Computed values

Formula & Space group & System & Functional & Remark & Result \\
\hline
Hf3Ni2Rh3B & P-62m & (10-10) surface & RPA, on RPBE's structures & - & E$_{ads}$^RPA(CO) -1.21 eV \\
indium gallium selenide InGaSe$_3$ & P6$_1$ & - & DFT-HSE06 & - & average volume per atom 27.6 Å3/atom \\
PbCuAsO$_4$ & P$\bar{1}$ & - & DFT-r2SCAN & - & magnetic moment per atom 0.00 μ_B/atom \\
Hg$_{15}$Cd$_{16}$CoO$_{16}$Se$_{16}$ & P1 & - & DFT-r2SCAN & the magnetic order is undecided & maximum local magnetic moment 2.26 μB; volume magnetization μ$_{0M}$ 0.03 T; E(lowest non-FM order) − E(FM) -1 meV per magnetic atom \\
nickel telluride Ni$_2$Te & P4/nmm & - & r2SCAN+rVV10 & - & average volume per atom 14.5 Å3/atom \\
ordered Mg$_{0.8}$Hg$_{0.2}$S & I$\bar{4}$ & - & DFT-HSE06 & - & calculated band gap 3.48 eV \\
indium tin selenide In$_2$SnSe & I$\bar{4}$2d & - & DFT-HSE06 & - & calculated E$_g$^dir 0.13 eV; calculated band gap with SOC 0.00 eV \\
Zn$_{16}$Se$_{15}$Cl & Cm & - & r2SCANh & - & magnetic moment per atom 0.00 μ_B/atom \\
AlB2-type tantalum diboride & P6/mmm & Y at infinite dilution & DFT-r2SCAN & - & solution energy of Y -1.52 eV; solution energy of Y at the solubility limit 0.06 eV; V(cell with one Y solute) − V(pristine cell) 6.2 Å3 \\
copper mercury aluminum selenide CuHg$_2$AlSe$_4$ & I$\bar{4}$2m & - & r2SCAN+rVV10 & - & magnetic moment per atom 0.00 μ_B/atom \\
Ti$_3$SiN$_2$ (10$\bar{1}$0) surface & P6$_3$/mmc & - & DFT-r2SCAN & on (10−10), O next to Ti, H to Si and Ti & r2SCAN H$_2$O* dissociation barrier 0.57 eV; energy of dissociatively adsorbed H$_2$O with adjacent fragments, using the r²SCAN functional -1.20 eV; TS energy for H$_2$O bond scission calculated with the r2SCAN meta-GGA -0.183 eV \\
tantalum niobium indium carbide TaNb$_3$In$_2$C$_2$ & P3m1 & - & r2SCAN+rVV10 & - & average volume per atom 15.6 Å3/atom \\